First-principles data

- substitutional Ta_Hf defect at the (100) 180° domain wall of Pca2_1 HfO2, tetragonal distortion reversed and polar layers not offset, charge +1, defect at fractional (0, 0, 0) of the non-polar parent cell, areal density one defect per 51 Å² of wall: HSE06 on r2SCAN+rVV10 geometries (remark: not checked against measurements; uncorrected for its images' field, which can attract the wall) binding energy to the wall (positive if they attract) 0.079 eV, size of its energy difference between the two domains 0.003 eV
- Fe substituting for Ga at the 180° domain wall on (21-30) in wurtzite GaN, kinked IDB*, kink spacing 2½ cells, migrating by kink motion, charge state 0, one defect per 87 Å² of wall: HSE06 on r2SCAN+rVV10 geometries (remark: not checked against measurements) binding energy to the wall (positive if they attract) 0.073 eV, size of its energy difference between the two domains 0.000 eV